Calculated properties

PBEsol on HSE06 geometries run on hexagonal BN, B–C defect pair (B_N–C_N), at the measured lattice, charge 0, spin 1/2, about C1 symmetry finished: total boron spin population = 0.76 electrons, total carbon spin population = 0.08 electrons, total nitrogen spin population = 0.17 electrons